TaN (P-62m, No. 189), Os impurity, chemical-potential range limited by precipitation of the pure elements or by vacancies forming spontaneously, without other compounds as competing phases by RPBE on r2SCAN geometries (remark: not checked against measurements; may not be converged with the cell's size; this route is in doubt) => equilibrium Ea for interstitial diffusion from the ground-state site, Ta-rich 7.09 eV, equilibrium Ea for interstitial diffusion from the ground-state site, N-rich 9.06 eV
H_i in a-In-Al-Zn-O (In:Al:Zn = 3:1:2), site mean by HISS + transition-state theory with r2SCAN prefactors (remark: a learned potential made the glass; not checked against measurements; in r2SCAN it would probably ionise first at some sites; a larger cell would probably lower r2SCAN's barrier at most sites) => common logarithm of the jump frequency in s⁻¹, lowest-barrier step from H on a metal to a hydroxyl group, charge -1, 100 °C -3.8, common logarithm of the jump frequency in s⁻¹, lowest-barrier step from H on a metal to a hydroxyl group, charge -1, 250 °C 1.1, common logarithm of the jump frequency in s⁻¹, lowest-barrier step from H on a metal to a hydroxyl group, charge -1, 400 °C 3.8
gas-phase oxidative addition Pt(acac)2 + CH3CH2I → Pt(C2H5)(acac)2I, acac: acetylacetonate by ωB97X-D3(BJ) => C···I separation in the product after cleavage of this bond 3.29 Å, MBO of the broken C–I bond in the product 0.04, newly formed Pt–C bond distance in the product 2.04 Å, Mayer bond order of the product's new platinum–carbon bond 0.95, newly formed Pt–I bond distance in the product 2.56 Å, Mayer bond order of the product's new platinum–iodine bond 0.91
gas-phase reaction Ta(CH3)3ClI + HI → Ta(CH3)3I2 + HCl by r2SCAN-D4//ωB97X-D3(BJ) (remark: the same calculation in ωB97M-V missed its lab check on activation energies) => H(TS) − H(separated reactants) at 298 K on the singlet (S = 0) surface 48.9 kJ/mol
non-crystalline In–Ga–Zn oxide with [In]:[Ga]:[Zn] = 1:4:1, O atom (neighbours Ga at 1.84 Å (which has 5 O), Ga at 1.89 Å (5 O), Ga at 2.01 Å (6 O)), quenched, defect-free, sample ID 3 by r2SCAN ΔSCF (remark: not checked against measurements; a learned potential made the glass) => O 1s core-level binding energy shift relative to the O average in the defect-free film -0.41 eV
Al(dmap)(CH3)2 adsorbed on Al/Ni-terminated NiAl(110) precovered with 2.4 dmap per nm², 1.64 nm² cell, dmap: 1-dimethylamino-2-propoxide by rev-vdW-DF2 (remark: this method missed its lab check on clean surfaces; the layer has a lower arrangement that the search missed; it binds differently on the clean surface) => change in E_ads with respect to the pristine surface (positive = less strongly bound) 0.90 eV
gaseous SnF, name: tin monofluoride by binary-encounter-Bethe (BEB) theory on G0W0 levels//ωB97X-D3(BJ) (remark: not checked against measurements) => total electron-impact ionization cross section at 50 eV 5.34 Å², total electron-impact ionization cross section at 70 eV 5.46 Å², total electron-impact ionization cross section at 100 eV 5.21 Å², total electron-impact ionization cross section at 200 eV 4.10 Å², total electron-impact ionization cross section at 500 eV 2.43 Å², total electron-impact ionization cross section at 1000 eV 1.48 Å²
SiH2I2* on CoSi2(111) (Si-terminated) with 9.0 Cl per nm² pre-adsorbed, lateral cell area: 1.12 nm² by rev-vdW-DF2 (remark: this method missed its lab check on clean surfaces; the surface itself rearranges; may include a further rebuilding of the surface) => Ead (negative = bound) -0.38 eV, change in E_ads with respect to the pristine surface (positive = less strongly bound) 0.15 eV
non-crystalline In–Ga–Zn oxide with [In]:[Ga]:[Zn] = 3:2:1, metal with a share of the trapped electrons at interstitial H (charge -1; with two electrons trapped on metals) by HSE06 on r2SCAN geometries (remark: such values missed their lab check, which had only other elements; a learned potential made the glass; most sites may ionize in a larger cell; some sites include a lasting rearrangement of the glass; most sites are probably less stable than at charge +1) => absolute value of C_Q(¹¹⁵In), averaged over the 11 sites with 5-fold oxygen coordination 217 MHz
H3O⁺-mediated hydrolysis of the Si-H bond of the SiH(GeH3)2-H cluster (model for SiGe) in water, microsolvated by 3 additional H2O, c(etchant) = 1 mol/L, direct path without an adduct by ωB97M-V/SMD//B3LYP-D4 (remark: this method missed its lab check; the change with temperature is unreliable; probably too high, as the hydronium must stay beside the bond) => activation free energy at 80 °C (largest rise from the reactants or any earlier minimum) 145.9 kJ/mol, lg(k/s⁻¹) per bond from Eyring theory at 80 °C and c(etchant) = 1 mol/L -8.7, activation free energy at 160 °C (largest rise from the reactants or any earlier minimum) 160.3 kJ/mol, lg(k/s⁻¹) per bond from Eyring theory at 160 °C and c(etchant) = 1 mol/L -6.4
(11-20)-oriented α-AlF3, ligand transfer F* + TiCl4 → Cl* + TiFCl3, which hands Cl to a top Al atom (originally bonded to 5 F), A = 1.39 nm² per surface cell by RPBE//r2SCAN+rVV10 (remark: not checked against measurements) => energy of the lowest-energy bound state located relative to the separated reactants 0.02 eV, ΔEr from the lowest-energy bound state found to the separated products 0.12 eV
Cu (Fm-3m, No. 225), atomic P adsorbate on the (111)-oriented surface, fcc-hollow P, 3-fold coordinated by terrace Cu in the middle of a terrace 12.4 Å across, non-reconstructed (557) slab with close-packed A-type edges (square microfacets), 7.6 Å of step per adsorbate by PBEsol (remark: converged only to about 0.04 eV) => work function minus that of the bare surface 0.16 eV
ZrB2(0001)/w-Al0.75Y0.25N(0001)/ZrB2(0001) junction in short circuit with Zr termination of both electrodes, 8 cation planes thick, ordered alloy with zigzag chains of the rarer cation, AlB2-type ZrB2 strained to fit the film, abrupt single-domain model, at the interface that the polarization points away from by r2SCAN+rVV10 (remark: not checked against measurements; the electrode is strained by up to 5.6%) => interplanar distance from the film's interfacial cation layer to the nearest electrode plane 2.41 Å, intralayer buckling of the electrode's 1st layer 0.03 Å, net charge of the nearer electrode half by Bader partitioning, normalised to interface area 6.46 e/nm², Bader atomic charge averaged over the film's outermost N atoms -2.25 e, maximum height of the film's N atoms above its outermost cation plane 0.78 Å
non-crystalline In–Ga–Zn oxide with [In]:[Ga]:[Zn] = 1:2:1, O atom (bonded to 1 Ga and 2 Zn; to 1 In, 1 Ga and 2 Zn without the defect; 3.47 Å from the defect) at interstitial H (charge -1; as a hydroxyl; nearest metals In at 2.5 Å, Zn at 2.6 Å, In at 2.7 Å, In at 2.7 Å and Zn at 2.8 Å) by r2SCAN (remark: such values missed their lab check; a learned potential made the glass; it may ionize in a larger cell; metals trap two of the electrons, and in HSE06 such forms are almost never as stable as charge +1; includes a lasting rearrangement of the glass) => C_Q(¹⁷O) -4.72 MHz, asymmetry parameter of the nuclear quadrupole interaction 0.73
zinc-blende GaAs (F-43m, No. 216), complex of Ga on the As site and an As monovacancy, spin magnetic moments of 1 and 0 μB in charge states 0 and -1, respectively, metastable in charge state -1 by DD-r2SCAN + one-dimensional multiphonon theory with HSE06 coupling (remark: other routes probably dominate; such values missed their lab check badly, and real capture can be far faster) => direct MPE electron capture cross section at 300 K (initial charge 0) 2.1e-22 cm²
Si2N2O (Cmc2_1, No. 36), Cr dopant on a Si site, charge +1, spin 1/2, about C1 symmetry, nucleus: N with 1 Cr at 1.75 Å and 2 Si at 1.77 Å, 1.75 Å from the atom with the most spin by HSE06 => ¹⁴N A-tensor eigenvalue of smallest magnitude -3.46 MHz, ¹⁴N A-tensor eigenvalue of intermediate magnitude -8.21 MHz, largest-magnitude principal value of the ¹⁴N hyperfine tensor -22.9 MHz, core-polarization contribution to the ¹⁴N isotropic hyperfine coupling constant 5.89 MHz